First-principles data

Crystal & Symmetry & System & Theory & Mean distance from N to 2 N neighbours (for the other of the defect's two N) [Å] & Mean distance from N to 2 N neighbours (for one of the defect's two N) [Å] \\
\hline
wurtzite AlN & P63mc & interstitial N next to interstitial N, charge +1, C1 symmetry & HSE06 at r2SCAN's lattice & 1.367 & 1.367 \\